rev-vdW-DF2 gives the band of the O-H stretch of hydrogen-bonded OH bonded to Si (2 modes per cell) at the reacting site after the step O-MoCl4* + N2H4 → O-MoCl3(NHNH2)* + HCl (earlier: MoCl5 binds at O-H and loses Cl as HCl) on α-cristobalite SiO2(101) with 4.9 single silanols per nm² (1.6 nm² cell) (remark: such values missed their lab check in r2SCAN+rVV10; the product may have lower forms) a harmonic vibrational frequency (intensity-weighted average) of 3429 cm-1.